Calculated properties

1. c-BN, point defect Cr_B, charge +1, spin 1, about Td symmetry, nucleus: B with 4 N at 1.56 to 1.57 Å, 4.43 Å from the atom with the most spin, mean of 12 alike: r²SCAN on HSE06 geometries (remark: in a test radical the isotropic part was over 25% off the all-electron value) ¹¹B isotropic HFCC -0.03 MHz, ¹¹B anisotropic hyperfine constant b (A∥ = a + 2b) 0.27 MHz